First-principles data

BiAl2O3F3 in P6_3cm / r2SCAN+D4 / energy above competing phases 5 meV/atom